1. Cr2MoO9 (P4/mmm), at 2.5 GPa: GGA-PBEsol (remark: doubtful) near-Fermi-level density of states (DOS, window half-width ≈ 0.4 eV) 0.474 states/eV per atom
2. ordered PtS0.75Se1.25 (P3m1, No. 156), P3m1 order with 38% unlike pairs: r2SCAN+D3(BJ) near-Fermi-level density of states (DOS, window half-width ≈ 0.4 eV) 0.191 states/eV per atom, total energy with respect to the P3m1 configuration with 25% unlike-atom pairs 1.343 meV atom⁻¹